| Crystal | Symmetry | System | Theory | Remark | log₁₀ cv for 50% H trapping at 100 °C (cv in vacancies per host atom) | log₁₀ cv for 50% H trapping at 400 °C (cv in vacancies per host atom) | log₁₀ cv for 50% H trapping at 800 °C (cv in vacancies per host atom) |
|---|---|---|---|---|---|---|---|
| Ti5Si3 | P63/mcm, no. 193 | H trapped at a vacancy of Si | PBEsol on rescaled r2SCAN geometries | not checked against measurements | -4.9 | -3.1 | -2.3 |
| WSi2 | I4/mmm, no. 139 | H trapped at a vacancy of Si | RPBE on rescaled r2SCAN geometries | not checked against measurements | -22.4 | -12.7 | -8.2 |